DFT results

According to DD-r2SCAN, the titanium–lithium complex (Ti_Hf–Liᵢ) in baddeleyite-type hafnium oxide (total magnetic moment 0 μB for q = +1 and 1 μB for q = 0) (remark: the host also self-traps holes; such values missed their lab check) has a vertical transition energy for radiative hole capture, initial charge state 0 of 2.63 eV and a vertical hole photoionization energy of the defect in charge state +1 of 4.84 eV.
At the r2SCAN on HSE06 geometries level, B on Si's site next to Be on Si's site in 4H-SiC in P63mc (4H polytype, charge 0, spin 1/2, on the hexagonal site of Si and the hexagonal site of Si, about C1 symmetry) (remark: the cell is far too small for this state) shows a sum of B atomic spin populations of 0.00 electrons, a sum of Be atomic spin populations of 0.01 electrons, a sum of C atomic spin populations of 0.96 electrons and a sum of Si atomic spin populations of 0.02 electrons.
At the rev-vdW-DF2//r2SCAN+rVV10 level, the etch step F2(g) → F (on 1 O) + F (on 1 Sn) (F2 breaking its F-F bond) on adsorbate-free rutile SnO₂(110) (A_cell = 1.29 nm²) (remark: not checked against measurements; sensitive to the slab's thickness) shows a reaction energy from separated reactants to product of -2.64 eV.
At the HISS level, interstitial H near the interface of SiO2 on relaxed Si0.25Ge0.75(001) (0.6 Å into the Si0.25Ge0.75 from interface 2, bonded to 2 Si at charge +1, bonded to 1 Si at charge -1, Fermi level at the VBM of Si0.25Ge0.75, against H2 molecules) (remark: one site in one model; not checked against measurements) shows a defect formation energy in charge state +1 of 0.75 eV.
According to rev-vdW-DF2, the reaction Ru(Me-amd)2(CO)2* → Ru(CH3NC(CH3)NCH2)(Me-amd)(CO)2* + H* on Ru(10-15) precovered with 1.8 Me-amd per nm² (1.69 nm² cell, Me-amd: N,N'-dimethylacetamidinate) has a C–H distance in the transition state, breaking bond of 1.56 Å, an imaginary frequency of the transition state (magnitude, rigid slab) of 913 cm⁻¹, a q_Bader(ads) at the TS of -1.39 e and a ZPE difference between transition state and initial state of -0.20 eV.
At the ωB97X-D3(BJ) level, the protolytic elimination of CH₄ from B(CH₃)₂(OCH₃) + CH₃OH to form B(CH₃)(OCH₃)₂ in the gas phase shows a r_B–O (new bond in product 1) of 1.37 Å, a B-O Mayer BO (bond formed, product 1) of 1.34, a net atomic charge of B in the first product by Hirshfeld partitioning of 0.26 e, a newly formed H–C bond distance in product 2 of 1.10 Å and a Mayer bond index for the H-C bond formed in the second product of 1.00.
According to RPBE+D4, W diffusion along the coincidence interface of Ru(0001) with two sheets of graphene (13:16 coincidence cell, 13.9° rotation, graphene strained -1% and -1%) (remark: the same calculation in r2SCAN missed its lab check; an idealized interface; its electronic state is unsure; its dispersion energy is unsure) has a substitutional W energy relative to the most stable W site there of 0.00 eV and a relative energy of the substitutional W–vacancy pair on Ru sites, referenced to the most stable W state there of 1.35 eV.
According to DFT-r2SCAN, an O atom (bonded to 3 In; to 3 In and 1 Zn without the defect; 2.54 Å from the defect) at an O vacancy with one H 2.2 Å away (charge -1; as H on metal; the missing O was bonded to 1 In, 1 Ga and 2 Zn; the metals nearest to the vacant site are Zn at 1.4 Å, Ga at 1.5 Å, Zn at 2.0 Å, In at 2.4 Å and Zn at 3.4 Å) in amorphous multicomponent oxide with In, Ga and Zn cations in a mole ratio of 4:2:3 (remark: such values missed their lab check; a learned potential made the glass; it may ionize in a larger cell; metals trap two of the electrons, and in HSE06 such forms are almost never as stable as charge +1) has a C_Q(¹⁷O) of 3.91 MHz and an EFG asymmetry parameter η of 0.39.
At the PBEsol on rescaled r2SCAN geometries level, Cu on one Mo site paired with F displaced from the center of a second, vacant Mo site in molybdenum in Im3̄m, no. 229 (108 atoms in the defect-free supercell) (remark: not checked against measurements; may include binding to the vacancy beside F; the interaction reaches far, so further shells and periodic images may matter; only an order of magnitude, with no vibrational entropy) shows a common logarithm of the equilibrium pair formation constant at 100 °C (pairs over the product of unbound solutes, each normalised per host atom, at infinite dilution) of 7.8 and a common logarithm of the equilibrium pair formation constant at 400 °C (pairs over the product of unbound solutes, each normalised per host atom, at infinite dilution) of 4.6.
According to DFT-r2SCAN, Mg on Hf's site near the interface of monoclinic HfO2(001) on amorphous SiO2 (interface 2, 1.2 Å deep in monoclinic HfO₂, 7 bonds to O) (remark: one site in one model; involves a charge at which the stack's own anions bond to each other; the same calculation in HSE06 missed its lab check) has an effective electron correlation energy, U_eff, of the defect in charge state -1 of 0.39 eV.
According to r2SCAN+rVV10, the band of the bend of OH bonded to Si (mixed with the bend of OH bonded to Ru and Si; the higher in wavenumber of 2 such; one mode per cell) at the reacting site after the step O-Ru(C5H5)* + H2O → O-Ru(OH)* + CpH (earlier: RuCp2 binds at O-H and loses Cp as CpH) on α-cristobalite SiO2(101) with 4.9 single silanols per nm² (1.6 nm² cell) (remark: not checked against measurements; the product may have lower forms) has an IR intensity per cell with the field normal to the surface of 95 km/mol.
According to r2SCAN molecular dynamics, a struck Ga lattice atom in gallium antimonide in F4̄3m, no. 216 (PKA bonded to 4 Sb, 144-atom supercell, T = 0 K, recoil about 3° off [111] and 3° from the direction to a bonded neighbor, impact parameter 0.1 Å with the Sb atom 2.6 Å ahead, single trajectory at a PKA energy of 14.3 eV) (remark: the pseudopotentials are a few % off in the closest collision) has a distance of the primary knock-on atom (PKA) from its initial position at 6.61 fs of 0.41 Å, a distance of the primary knock-on atom (PKA) from its initial position at 8.47 fs of 0.52 Å, a distance of the primary knock-on atom (PKA) from its initial position at 12.41 fs of 0.74 Å, a distance of the primary knock-on atom (PKA) from its initial position at 17.16 fs of 0.95 Å, a distance of the primary knock-on atom (PKA) from its initial position at 26.77 fs of 1.06 Å and a distance of the primary knock-on atom (PKA) from its initial position at 38.44 fs of 0.87 Å.